DFT results

When LaO₈Ta₂Y (P2, No. 3) is calculated with PBE, the hole mass (harmonic mean over directions) is 2.303 m_e.